Simulation summary

| compound | space group | functional | a [Å] | c [Å] |
|---|---|---|---|---|
| Ru3Ta | P63/mmc, no. 194 | r2SCAN meta-GGA | 5.556 | 4.348 |